Compound  Space group  System  Theory  Remark  Result
triclinic Ga2 Si16 W9  P1, No. 1  two solute atoms far from each other  DFT-PBEsol  -  calculated gap between the highest occupied and lowest unoccupied levels 0.000 eV
trigonal Se4 Sn1 Ti1  P3m1, No. 156  -  PW91  -  calculated gap between the highest occupied and lowest unoccupied levels 0.000 eV
R8 Si  R-3, No. 148  Va_{Si}^0 center (site 1 of 2), biaxial ε∥ = -1% on (0001), 32 atoms/cell  DFT-PBEsol  -  calculated gap between the highest occupied and lowest unoccupied levels 0.000 eV
hexagonal O1 Se1 W1  P-6m2, No. 187  -  DFT-r2SCAN  -  calculated gap between the highest occupied and lowest unoccupied levels 0.000 eV
In3GaTe4  P3m1  Cd substituting for In (site 2 of 3), 1 in 12  PBEsol+D3(BJ)  -  calculated gap between the highest occupied and lowest unoccupied levels 0.000 eV
t-Te  -  P_{Te} center, 1 in every 27 substituted  PBE+D3(BJ)  -  calculated gap between the highest occupied and lowest unoccupied levels 0.000 eV
monoclinic Ge5 S2 Te3  Cm, No. 8  Va_{S}^0 center (site 1 of 2), 30-atom host supercell  DFT-PBEsol  -  calculated gap between the highest occupied and lowest unoccupied levels 0.000 eV
monoclinic Ge1 Si2  Cm, No. 8  Va_{Si}^0 center (site 2 of 8), 36-atom host supercell  HSE03  doubtful: the moment doesn't fit the electron count, so bands are partly filled on this k-mesh  calculated gap between the highest occupied and lowest unoccupied levels 0.000 eV; net spin magnetisation per cell 0.504 μB; largest single-site spin moment (m_max) 0.152 μB
rhombohedral BaTiO3  R3m, No. 160  vanadium on the Ti site, 1 in every 7 substituted  DFT-PBE  -  calculated gap between the highest occupied and lowest unoccupied levels 0.089 eV
trigonal Cd1 S2 Zn1  P3m1, No. 156  Sb_{Cd} center, 25% Sb substitution  HSEsol  -  calculated gap between the highest occupied and lowest unoccupied levels 0.000 eV
nevskite (BiSe)  -  -  PBEsol+D3(BJ)  -  calculated gap between the highest occupied and lowest unoccupied levels 0.000 eV
CaMn2Sb2  P-3m1  -  DFT-PBEsol  -  calculated gap between the highest occupied and lowest unoccupied levels 0.173 eV
monoclinic As5 Ga3 In2  Cm, No. 8  Cu_{i}^0 center, 30-atom host supercell  revPBE  -  calculated gap between the highest occupied and lowest unoccupied levels 0.000 eV
marcasite-type OsP2  Pnnm, No. 58  Os_{P}^0 center, 24-atom host supercell  PBE0  doubtful: the moment doesn't fit the electron count, so bands are partly filled on this k-mesh  calculated gap between the highest occupied and lowest unoccupied levels 0.000 eV; net spin magnetisation per cell 1.25 μB; largest single-site spin moment (m_max) 0.990 μB
monoclinic I1 Na1 O4  C2/c, No. 15  F_{O} center, 1 in every 16 substituted  HSE06@PBE  -  calculated gap between the highest occupied and lowest unoccupied levels 1.535 eV; net spin magnetisation per cell 1 μB; largest single-site spin moment (m_max) 0.153 μB
monoclinic Ni1 Ru1 Si2  P2_1, No. 4  -  DFT-r2SCAN  -  calculated gap between the highest occupied and lowest unoccupied levels 0.000 eV